Task: estimate the optB88-vdW//r2SCAN+rVV10 result for the reaction SnCl4 → SnCl3* + Cl* (opening one of the surface's Si-Si bonds) on Si(100)-(2×1) with Cl-Si-Si-Cl surface dimers (one Cl per dimer atom) (1.18 nm² periodic slab model) (remark: not checked against measurements).
Answer: energy change of reaction from isolated reactants to adsorbed products 0.89 eV

Task: estimate the r2SCAN+rVV10 result for the reaction [C6H5N]H* + HfCl4 → [C6H5N]HfCl3* + HCl at a full inhibitor layer of aniline (bound by aniline → C6H6N* + ½ H2; 2.7 per nm²), less one molecule per cell, on clean tungsten (110) surface (1.48 nm² periodic slab model) (remark: not checked against measurements).
Answer: overall energy change of reaction from isolated reactants to isolated products -0.94 eV

Q: What does rev-vdW-DF2//r2SCAN+rVV10 give for the reaction [C9H21NO3Si]H* + HfCl4 → [C9H21NO3Si]HfCl3* + HCl at a full inhibitor layer of (3-aminopropyl)triethoxysilane (bound by APTES → SiC9H22NO3* + H*; 1.7 per nm²) on NH2/NH-terminated amorphous Si3N4 (4.3 NH2/nm², 4.3 NH/nm²) (1.16 nm² periodic slab model) (remark: not checked against measurements; its edge-sharing tetrahedra may be unusually reactive; one patch of a glass that a learned potential made; the reference layer relaxed to a lower form; the slab has a lower form)?
A: The overall energy change of reaction from isolated reactants to isolated products is 0.16 eV.

Q: What does r2SCAN+rVV10 give for the reaction [C2F3O2]* + HfCp(NMe2)3 → NMe2* + [C2F3O2]Hf(C5H5)(NMe2)2 (HfCp(NMe2)3 = (cyclopentadienyl)tris(dimethylamido)hafnium) at a full inhibitor layer of CF3COOH (bound by CF3COOH + OH* → C2O2F3* + H2O; 3.4 per nm²) on a-SiO2 (4.1 OH/nm²) (1.45 nm² periodic slab model) (remark: not checked against measurements; one patch of a glass that a learned potential made; the slab has a lower form)?
A: The energy change of reaction from isolated reactants to adsorbed products is -1.28 eV.